1. a free-standing (100) film of 6 cation layers cut from polar orthorhombic (Pca21) ZrO2, polar axis c, 2×1 cell, bare: HSE06 on r2SCAN+rVV10 geometries (remark: not checked against measurements; the k-mesh can miss a band edge) electron affinity E_vac − EC (bulk EC, avg. of both faces) 3.02 eV